Calculated properties

KO12Th2V3 in Fddd, #70 / r²SCAN / theoretical density 5.22 g/cm^3 / energy relative to competing phases -32 meV atom⁻¹ / energy of cohesion 6.50 eV atom⁻¹
B6InK5O12 in C2, #5 / r²SCAN / atomic volume 14.6 Å³/atom